First-principles data

Within HSE06 hybrid DFT, ordered In0.25Al0.75N (space group P3m1) (uniaxial strain ∥ [0001]: +1%) is found to have a calculated Eg^dir of 2.480 eV.

Within DFT (PBEsol), Ba2CaSe3 (space group P-3m1) is found to have a calculated Eg^dir of 2.149 eV.

Sn3GeSe4 (space group Pm) (-2.25% uniaxial strain along [010]) was studied in r2SCAN+rVV10, where its calculated Eg^dir equals 1.167 eV.

Within HSE06 hybrid DFT, YScInN3 (space group I4mm) ((001) in-plane biaxial strain of -0.8%) is found to have a calculated Eg^dir of 1.744 eV.

ordered In0.625Ga0.375As (space group R3m) (keeping the In5Ga3P8 lattice) was studied in HSE06 hybrid DFT, where its calculated Eg^dir equals 0.977 eV.

Rb3ClBr2 (space group P-3m1) was studied in WC, where its calculated Eg^dir equals 4.392 eV.

lonsdaleite elemental silicon ((10-10) in-plane biaxial strain of +3%) was studied in rSCAN, where its calculated Eg^dir equals 1.028 eV. In the lab, unstrained Si (phase not stated) shows a smallest direct gap of 3.45 eV (5 K, at Γ point).

CsKSe (space group F-43m) (on the lattice of CsKS) was studied in HSE06 hybrid DFT, where its calculated Eg^dir equals 3.482 eV.

Within HSE06 hybrid DFT, AgCuZnSnTe4 (space group I-4) is found to have a calculated Eg^dir of 0.420 eV.

Rb2TeF4Br2 (space group I4/mmm) was studied in vdW-DF3-opt2, where its calculated Eg^dir equals 2.274 eV.

Within HSE06 hybrid DFT, Ga3AlP3N (space group Pmm2) is found to have a calculated Eg^dir of 0.773 eV.

Within DFT-LDA, Al4AsSb3 (space group Pmm2) (on the lattice of Ga4AsSb3) is found to have a calculated Eg^dir of 0.784 eV.